DFT results

DFT (PBEsol) gives Ta diffusion along the symmetric tilt grain boundary of hcp Ru with boundary plane (11-21) and tilt axis [1-100] (remark: the same calculation in r2SCAN missed its lab check) an energy difference between substitutional Ta and the most stable state of Ta there of 0.00 eV and an energy of the Ta_Ru–V_Ru pair relative to the most stable Ta state there of 1.82 eV.